First-principles data

| Compound | Case | Functional | Remark | Result |
|---|---|---|---|---|
| the reaction CO2* → CO* + O* on Ir(111) precovered with 3.9 C per nm² | 1.03 nm² cell | harmonic transition-state theory on optB88-vdW//rev-vdW-DF2 | the same calculation in rev-vdW-DF2 missed its lab check on clean surfaces' barriers; the search may have missed a lower arrangement of the layer | log10 of the forward rate constant in s⁻¹ at 200 °C 0.1; log10 of the forward rate constant in s⁻¹ at 300 °C 2.0; log10 of the forward rate constant in s⁻¹ at 400 °C 3.2; log₁₀(k_−1/s⁻¹), reverse step, per site with θ = 1 for each reacting adsorbate, T = 300 °C 2.7; log10 of the reactive sticking coefficient at 300 °C, neglecting site blocking by the layer -9.9 |
| loss of one H atom from adsorbed CH3C(C)CH2 to the Rh(111) surface, leaving CH3C(C)CH* and H* | - | harmonic transition-state theory on rev-vdW-DF2 | this method missed its lab check on barriers | log10 of the forward rate constant in s⁻¹ at 200 °C 8.8; log10 of the forward rate constant in s⁻¹ at 300 °C 9.6; log10 of the forward rate constant in s⁻¹ at 400 °C 10.2; log₁₀(k_−1/s⁻¹), reverse step, per site with θ = 1 for each reacting adsorbate, T = 300 °C 8.2 |
| CHICO* + O* → CICO* + OH* step on the (0001) surface of Ru | - | harmonic transition-state theory on RPBE//rev-vdW-DF2 | further bonds break past the saddle | log10 of the forward rate constant in s⁻¹ at 200 °C, per site at unit coverages -21.6; log10 of the forward rate constant in s⁻¹ at 300 °C, per site at unit coverages -15.1; log10 of the forward rate constant in s⁻¹ at 400 °C, per site at unit coverages -10.5 |
| the reaction cyclo[C(CHCH2)CHCH(O)CHCHCH]* → cyclo[C(CCH2)CHCH(O)CHCHCH]* + H* on Mo(111) | - | harmonic transition-state theory on r2SCAN+rVV10//rev-vdW-DF2 | the same calculation in rev-vdW-DF2 missed its lab check on barriers | log10 of the forward rate constant in s⁻¹ at 200 °C 5.7; log10 of the forward rate constant in s⁻¹ at 300 °C 7.0; log10 of the forward rate constant in s⁻¹ at 400 °C 7.9; log₁₀(k_−1/s⁻¹), reverse step, per site with θ = 1 for each reacting adsorbate, T = 300 °C 7.2 |
| the reaction CNC(CH2)NC* → CNCNC* + CH2* on Ni(111) | - | harmonic transition-state theory on rev-vdW-DF2 | this method missed its lab check on barriers | log10 of the forward rate constant in s⁻¹ at 200 °C -5.6; log10 of the forward rate constant in s⁻¹ at 300 °C -2.4; log10 of the forward rate constant in s⁻¹ at 400 °C -0.2; log₁₀(k_−1/s⁻¹), reverse step, per site with θ = 1 for each reacting adsorbate, T = 300 °C 9.4 |
| decomposition CH2NH2* → CHNH2* + H* over Si-terminated IrSi(011), indexed with b < a < c | - | harmonic transition-state theory on r2SCAN+rVV10//rev-vdW-DF2 | the same calculation in rev-vdW-DF2 missed its lab check on barriers | log10 of the forward rate constant in s⁻¹ at 200 °C 5.7; log10 of the forward rate constant in s⁻¹ at 300 °C 7.1; log10 of the forward rate constant in s⁻¹ at 400 °C 8.1; log₁₀(k_−1/s⁻¹), reverse step, per site with θ = 1 for each reacting adsorbate, T = 300 °C 7.7 |
| loss of a C atom from CCC* to the Al/Sc-terminated Al3Sc(111) surface, leaving C2* + C* | - | harmonic transition-state theory on r2SCAN+rVV10//rev-vdW-DF2 | the same calculation in rev-vdW-DF2 missed its lab check on barriers | log10 of the forward rate constant in s⁻¹ at 200 °C 3.5; log10 of the forward rate constant in s⁻¹ at 300 °C 5.2; log10 of the forward rate constant in s⁻¹ at 400 °C 6.4 |
| Al(C2H5)Br(ads) → Al(C2H5)(ads) + Br(ads) on Al-terminated Al3Ta(110) | - | harmonic transition-state theory on rev-vdW-DF2 | this method missed its lab check on barriers; the saddle has no imaginary mode on a rigid slab | log10 of the forward rate constant in s⁻¹ at 200 °C 8.5; log10 of the forward rate constant in s⁻¹ at 300 °C 9.2; log10 of the forward rate constant in s⁻¹ at 400 °C 9.8; log₁₀(k_−1/s⁻¹), reverse step, per site with θ = 1 for each reacting adsorbate, T = 300 °C 12.4 |
| dissociation of CHNH* into CNH* and H* on N-terminated ε-TaN(10-11) | - | harmonic transition-state theory on optB88-vdW//rev-vdW-DF2 | the same calculation in rev-vdW-DF2 missed its lab check on barriers | log10 of the forward rate constant in s⁻¹ at 200 °C -1.7; log10 of the forward rate constant in s⁻¹ at 300 °C 1.0; log10 of the forward rate constant in s⁻¹ at 400 °C 2.9; log₁₀(k_−1/s⁻¹), reverse step, per site with θ = 1 for each reacting adsorbate, T = 300 °C 2.2 |
| elementary step MoF6* + SiI3* → MoF5* + SiFI3* on Si-terminated Mo3Si(110) | - | harmonic transition-state theory on r2SCAN+rVV10//rev-vdW-DF2 | the same calculation in rev-vdW-DF2 missed its lab check on barriers; further bonds break past the saddle | log10 of the forward rate constant in s⁻¹ at 200 °C, per site at unit coverages -4.6; log10 of the forward rate constant in s⁻¹ at 300 °C, per site at unit coverages -1.7; log10 of the forward rate constant in s⁻¹ at 400 °C, per site at unit coverages 0.3; log₁₀(k_−1/s⁻¹), reverse step, per site with θ = 1 for each reacting adsorbate, T = 300 °C -9.7 |
| TiF4(a) → TiF3(a) + F(a) on TiN(100)-N/Ti | - | harmonic transition-state theory on optB88-vdW//rev-vdW-DF2 | the same calculation in rev-vdW-DF2 missed its lab check on barriers | log10 of the forward rate constant in s⁻¹ at 200 °C -7.5; log10 of the forward rate constant in s⁻¹ at 300 °C -3.8; log10 of the forward rate constant in s⁻¹ at 400 °C -1.2; log₁₀(k_−1/s⁻¹), reverse step, per site with θ = 1 for each reacting adsorbate, T = 300 °C 5.8; log10 of the reaction probability per incident gas molecule at 300 °C 0.0 |
| loss of one H atom from adsorbed CH3C(N)NC(CH2)CH2O to the Cu(111) surface, leaving CH3C(N)NC(CH2)CHO* and H* | - | harmonic transition-state theory on r2SCAN+rVV10//rev-vdW-DF2 | the same calculation in rev-vdW-DF2 missed its lab check on barriers | log10 of the forward rate constant in s⁻¹ at 200 °C 5.3; log10 of the forward rate constant in s⁻¹ at 300 °C 6.7; log10 of the forward rate constant in s⁻¹ at 400 °C 7.7; log₁₀(k_−1/s⁻¹), reverse step, per site with θ = 1 for each reacting adsorbate, T = 300 °C 8.2 |
| CH2NH(a) → CH2N(a) + H(a) on NiAl(110)-Al/Ni | - | harmonic transition-state theory on RPBE//rev-vdW-DF2 | - | log10 of the forward rate constant in s⁻¹ at 200 °C 3.7; log10 of the forward rate constant in s⁻¹ at 300 °C 5.4; log10 of the forward rate constant in s⁻¹ at 400 °C 6.7; log₁₀(k_−1/s⁻¹), reverse step, per site with θ = 1 for each reacting adsorbate, T = 300 °C 1.8; log10 of the reaction probability per incident gas molecule at 300 °C -9.8 |
| dissociation of adsorbed MoOCl4 into adsorbed MoCl4 and O on Mo/N-terminated β-Mo2N(001) | - | harmonic transition-state theory on optB88-vdW//rev-vdW-DF2 | the same calculation in rev-vdW-DF2 missed its lab check on barriers; it probably has a faster way to split | log10 of the forward rate constant in s⁻¹ at 200 °C -1.6; log10 of the forward rate constant in s⁻¹ at 300 °C 1.0; log10 of the forward rate constant in s⁻¹ at 400 °C 2.8; log₁₀(k_−1/s⁻¹), reverse step, per site with θ = 1 for each reacting adsorbate, T = 300 °C -2.5; log10 of the reaction probability per incident gas molecule at 300 °C 0.0 |
| the reaction Ni(cyclo[C(CHCH3)CHCHCHCH])(EtCp)* → Ni(EtCp)* + cyclo[C(CHCH3)CHCHCHCH]* on Ni-terminated δ-Ni2Si(100) (axes b < a < c) | - | harmonic transition-state theory on r2SCAN+rVV10//rev-vdW-DF2 | the same calculation in rev-vdW-DF2 missed its lab check on barriers; the saddle has no imaginary mode on a rigid slab; the barrier may be too low, as DFT didn't follow the whole path | log10 of the forward rate constant in s⁻¹ at 200 °C 7.2; log10 of the forward rate constant in s⁻¹ at 300 °C 8.2; log10 of the forward rate constant in s⁻¹ at 400 °C 8.8; log₁₀(k_−1/s⁻¹), reverse step, per site with θ = 1 for each reacting adsorbate, T = 300 °C 5.4 |
| surface step AlH3(N(CH3)3)* → AlH2(N(CH3)3)* + H* on the Al-terminated RuAl(100) surface | - | harmonic transition-state theory on optB88-vdW//rev-vdW-DF2 | the same calculation in rev-vdW-DF2 missed its lab check on barriers | log10 of the forward rate constant in s⁻¹ at 200 °C 4.7; log10 of the forward rate constant in s⁻¹ at 300 °C 6.3; log10 of the forward rate constant in s⁻¹ at 400 °C 7.3; log₁₀(k_−1/s⁻¹), reverse step, per site with θ = 1 for each reacting adsorbate, T = 300 °C 11.0; log10 of the reaction probability per incident gas molecule at 300 °C 0.0 |
| reaction Al(CH2CHCH2)(N(CH3)2)* → Al(N(CH3)2)* + CH2CHCH2* on Al/Co-terminated CoAl(110) | - | harmonic transition-state theory on optB88-vdW//rev-vdW-DF2 | the same calculation in rev-vdW-DF2 missed its lab check on barriers | log10 of the forward rate constant in s⁻¹ at 200 °C 11.0; log10 of the forward rate constant in s⁻¹ at 300 °C 11.6; log10 of the forward rate constant in s⁻¹ at 400 °C 12.0; log₁₀(k_−1/s⁻¹), reverse step, per site with θ = 1 for each reacting adsorbate, T = 300 °C 7.9 |
| Al(CH3)BrCl* → AlBrCl* + CH3* on Al-terminated γ-TiAl(110) | - | harmonic transition-state theory on r2SCAN+rVV10//rev-vdW-DF2 | the same calculation in rev-vdW-DF2 missed its lab check on barriers; the slab's lower magnetic state isn't used | log10 of the forward rate constant in s⁻¹ at 200 °C 8.5; log10 of the forward rate constant in s⁻¹ at 300 °C 9.1; log10 of the forward rate constant in s⁻¹ at 400 °C 9.6; log₁₀(k_−1/s⁻¹), reverse step, per site with θ = 1 for each reacting adsorbate, T = 300 °C 11.4; log10 of the reaction probability per incident gas molecule at 300 °C 0.0 |
| the reaction Al(N(CH3)2)3I* → Al(N(CH3)2)2I* + N(CH3)2* on Al-terminated θ-CuAl2(001) | - | harmonic transition-state theory on RPBE//rev-vdW-DF2 | DFT didn't follow the whole path | log10 of the forward rate constant in s⁻¹ at 200 °C 7.2; log10 of the forward rate constant in s⁻¹ at 300 °C 8.2; log10 of the forward rate constant in s⁻¹ at 400 °C 8.8; log₁₀(k_−1/s⁻¹), reverse step, per site with θ = 1 for each reacting adsorbate, T = 300 °C 3.6 |
| MoO(a) → Mo(a) + O(a) step on a hexagonal MoSi2(10-11) slab terminated by Si | - | harmonic transition-state theory on r2SCAN+rVV10//rev-vdW-DF2 | the same calculation in rev-vdW-DF2 missed its lab check on barriers; the saddle has no imaginary mode on a rigid slab; the barrier may be far too high, as the path may not begin at the reactant's lowest pose | log10 of the forward rate constant in s⁻¹ at 200 °C 2.6; log10 of the forward rate constant in s⁻¹ at 300 °C 4.3; log10 of the forward rate constant in s⁻¹ at 400 °C 5.6; log₁₀(k_−1/s⁻¹), reverse step, per site with θ = 1 for each reacting adsorbate, T = 300 °C 8.2 |
| bond scission in CH3OH* to give CH3* and OH* on NiSi(010) with a mixed Ni–Si termination (axis convention b < a < c) | - | harmonic transition-state theory on optB88-vdW//rev-vdW-DF2 | the same calculation in rev-vdW-DF2 missed its lab check on barriers | log10 of the forward rate constant in s⁻¹ at 200 °C 4.2; log10 of the forward rate constant in s⁻¹ at 300 °C 6.0; log10 of the forward rate constant in s⁻¹ at 400 °C 7.2; log₁₀(k_−1/s⁻¹), reverse step, per site with θ = 1 for each reacting adsorbate, T = 300 °C -10.1; log10 of the reaction probability per incident gas molecule at 300 °C -3.1 |
| the reaction CH2OH* → CHOH* + H* on Si-terminated NbSi2(10-12) | - | harmonic transition-state theory on RPBE//rev-vdW-DF2 | - | log10 of the forward rate constant in s⁻¹ at 200 °C 4.7; log10 of the forward rate constant in s⁻¹ at 300 °C 6.3; log10 of the forward rate constant in s⁻¹ at 400 °C 7.4 |
| SiHOH(ads) → OH(ads) + SiH(ads) on W(110) | - | harmonic transition-state theory on RPBE//rev-vdW-DF2 | - | log10 of the forward rate constant in s⁻¹ at 200 °C 3.4; log10 of the forward rate constant in s⁻¹ at 300 °C 5.0; log10 of the forward rate constant in s⁻¹ at 400 °C 6.0; log₁₀(k_−1/s⁻¹), reverse step, per site with θ = 1 for each reacting adsorbate, T = 300 °C 6.1 |
| reaction SiCl* + H* → HCl* + Si* on Si-terminated TiSi(210) (axes b < c < a) | - | harmonic transition-state theory on RPBE//rev-vdW-DF2 | only an estimate, as no saddle converged | log10 of the forward rate constant in s⁻¹ at 200 °C, per site at unit coverages -2.9; log10 of the forward rate constant in s⁻¹ at 300 °C, per site at unit coverages -0.1; log10 of the forward rate constant in s⁻¹ at 400 °C, per site at unit coverages 1.8; log₁₀(k_−1/s⁻¹), reverse step, per site with θ = 1 for each reacting adsorbate, T = 300 °C 5.7 |
| the reaction SiBr2I2* → SiBrI2* + Br* on Si-terminated C49-TiSi2(021) (axes a < c < b) | - | harmonic transition-state theory on rev-vdW-DF2 | this method missed its lab check on barriers; the path may rise further; only an estimate, as no saddle converged | log10 of the forward rate constant in s⁻¹ at 200 °C 13.0; log10 of the forward rate constant in s⁻¹ at 300 °C 13.1; log10 of the forward rate constant in s⁻¹ at 400 °C 13.1; log10 of the reaction probability per incident gas molecule at 300 °C -0.3 |
| elementary step CH3NC* → CH2NC* + H* on the Ru/Si-terminated (110) surface of RuSi in the CsCl structure type | - | harmonic transition-state theory on RPBE//rev-vdW-DF2 | - | log10 of the forward rate constant in s⁻¹ at 200 °C -8.4; log10 of the forward rate constant in s⁻¹ at 300 °C -5.2; log10 of the forward rate constant in s⁻¹ at 400 °C -2.9; log₁₀(k_−1/s⁻¹), reverse step, per site with θ = 1 for each reacting adsorbate, T = 300 °C 7.0 |